| formula | symmetry | system | method | remark | Fermi contact term of the ¹⁸¹Ta hyperfine coupling [MHz] |
|---|---|---|---|---|---|
| monoclinic HfO2 | P2_1/c, monoclinic | Ta_{Hf} defect, charge 0, spin 1/2, about C1 symmetry, nucleus: Ta with 7 O at 2.01 to 2.22 Å, part of the defect and with the most spin | DD-PBE0 on HSE06 geometries | transition-metal guests' couplings missed their lab check; much of the isotropic part may be the PAW potential's error; the PAW potential made test molecules' isotropic parts too large; the orbital term is left out, and may be large; the isotropic part lacks core polarization | -544 |